Simulation summary

Crystal, Symmetry, Case, Method, Reduction limit V_red (vs. Na) [V], Na capacity of the first reduction step [mAh/g], Oxidation potential vs. Na metal [V], Gravimetric capacity from sodium released in the initial oxidation step [mAh/g]
MgNa3NbO5, #5, metal: Na, r²SCAN, 0.00, 0, 2.90, 201